compound  space group  system  functional  result
LiBSiO4  I-4  -  DFT (r2SCAN)  energy of formation -2.81 eV/atom
Y3Sc4InN8  No. 6  -  PBE0  calculated band gap 2.24 eV
CrTiVN3  No. 164  -  DFT-PBEsol  density of states within about 0.4 eV of the Fermi level 0.629 states/eV per atom; spin polarisation near the Fermi level 3.09 %; largest spin moment on one atom 2.049 μB
LiCaGaAs2  No. 156  (0001) plane strained biaxially by -3.6%  r2SCAN0  calculated band gap 1.58 eV